Computed values

Cu1 Sb3 Ti5 (space group P63/mcm, No. 193), r2SCAN-relaxed structure | PBEsol + Boltzmann transport with a constant mean free path (remark: the same calculation in r2SCAN missed its lab check; so anisotropic that a polycrystal's value can lie far from the mean) | 295 K Hall concentration (unsigned, from the mean Hall coefficient): 2.44 ×10²² cm⁻³ | μ_H/λ at 295 K (mean free path λ in nm): 1.16 cm²/(V s)
RuSi (space group Pm-3m), B migration by the interstitial mechanism, at the highest saddle for diffusion in three dimensions, B next to 3 Si and 2 Ru | DFT-r2SCAN | net Bader charge of boron: -0.71 e | B Bader volume: 8.1 Å^3
Hf0.5Zr0.5O2:Sr (6.25 cat%) in the monoclinic P21/c phase with compensating V_O on 3.12% of sites, lattice-matched to the polar phase's (001) plane under 0% biaxial strain, own minimum-energy orientation, cation disorder from a single Hf15Zr15Sr2O62 SQS | r2SCAN+rVV10 | effective coordination number of strontium: 5.6 | average length of bonds to Sr: 2.415 Å | effective coordination number of hafnium: 6.6 | average length of bonds to Hf: 2.121 Å | effective coordination number of zirconium: 6.5 | average length of bonds to Zr: 2.133 Å
Mo (110), bare, trimethylgallium adsorbed on a full inhibitor layer of butanethiol (bound by BuSH → C4H9S* + ½ H2; 5.9 per nm²), surface cell area 1.54 nm², p = 10 Pa | transition-state theory on r2SCAN+rVV10 (remark: not checked against measurements; with estimated vibrations) | base-10 logarithm of the equilibrium fractional coverage of the intact adsorbate at 250 °C, without reactions: -8.9
a-InGaZnO4, O atom (neighbours Ga at 1.88 Å (which has 4 O), Zn at 1.97 Å (4 O), In at 2.06 Å (4 O); 2.78 Å from the defect) at an O vacancy (charge +2; the missing O was bonded to 3 In and 1 Ga; nearest metals Ga at 2.1 Å, In at 2.3 Å, In at 2.4 Å, In at 2.5 Å and Zn at 3.1 Å) | LAK ΔSCF on r2SCAN geometries (remark: not checked against measurements; a learned potential made the glass; includes a lasting rearrangement of the glass; without the cell's charged background, about 0.2 eV higher per unit of positive charge) | XPS chemical shift ΔE_b of the O 1s level relative to its mean in the defect-free film: 0.45 eV
*ZnF2 → *ZnF + *F over Rh(111) | r2SCAN+rVV10//rev-vdW-DF2 (remark: this method puts whole depositions too far uphill; the slab's lower magnetic state isn't used) | reaction energy for separately adsorbed reactants and products: -0.06 eV
a-Ga2O3, O atom (neighbours Ga at 1.82 Å (which has 4 O), Ga at 1.92 Å (5 O), Ga at 1.93 Å (6 O); 2.81 Å from the defect) at an O vacancy (charge +1; the missing O was bonded to 3 Ga; nearest metals Ga at 1.9 Å, Ga at 2.0 Å, Ga at 2.2 Å, Ga at 3.1 Å and Ga at 3.3 Å) | DFT-r2SCAN (remark: not checked against measurements; a learned potential made the glass; this form is never the stable one in HSE06) | ¹⁷O a_iso: -43.5 MHz | principal value of A(¹⁷O) with the smallest magnitude: -34.3 MHz | ¹⁷O hyperfine tensor eigenvalue of second-largest magnitude: -34.9 MHz | ¹⁷O hyperfine coupling A_zz (largest-magnitude principal value): -61.4 MHz
gaseous bis(cyclopentadienyl)ruthenium (RuCp2), Ru atom (bonded to 10 C), free molecule | r2SCAN on r2SCAN+rVV10 geometries | ground-state Bader charge of Ru: 0.59 e | Bader charge of Ru with the core hole (hole charge included): 0.38 e
As dangling bond (backed by one Al, one Ga and one In) near the interface of Al2O3 on As-terminated In0.5Ga0.5As(001), 1.0 Å into the In0.5Ga0.5As from interface 2, the lower As-terminated (001) face of In0.5Ga0.5As against Al2O3, total charge +1, reaction: As-H → bare As + H in a nearby bond | HISS (remark: one path at one site in one model; the bonds that change differ from those named; an end point may not be fully relaxed; more than one step, with one saddle converged; not checked against measurements) | energy of the transition state relative to the neutral passivated site alone and a hole at the valence edge of In0.5Ga0.5As: 1.49 eV
clean Si-terminated MoSi2(001) surface (C11b), cleavage plane chosen to leave the surface layer 1.29 Å above the adjacent (Mo) layer, primitive (1×1) cell | LAK + Boltzmann transport (remark: the same calculation in r2SCAN missed its lab check on pure metals) | diffuse scattering fraction 1 - p (0 for specular scattering): 0.000 | resistivity increase due to surface scattering times film thickness, per surface, for thick films: 0.01 μΩ cm nm | diffuse fraction (1 − p) for the unrelaxed atomic positions, 0 for mirror-like reflection: 0.000 | thickness-normalised excess resistivity Δρ·d for one surface of a thick film, 100% diffuse scattering: 67.60 μΩ cm nm
amorphous SiO2 with 4.1 OH per 100 Å² of surface, reaction O-H* + MoO2Cl2 → O-MoO2Cl* + HCl at a full inhibitor layer of pyridine (bound by pyridine → pyridine*; 2.1 per nm²), simulation cell cross-section 1.45 nm² | rev-vdW-DF2//r2SCAN+rVV10 (remark: not checked against measurements; one patch of a glass that a learned potential made; the slab has a lower form) | ΔE‡ relative to the separated reactants: -0.07 eV | activation energy from the adsorbed state: 0.90 eV | adsorbed-product state energy with respect to the isolated reactants: -0.10 eV | reaction energy from the separated reactants to the separated products: 0.01 eV
gas-phase electron-impact dissociative ionization MoF2Cl4 + e⁻ → Cl⁺ + MoF2Cl3 + 2e⁻ | PBE0-D3(BJ)//ωB97X-D3(BJ) (remark: not checked against measurements) | thermochemical onset at 0 K: 14.45 eV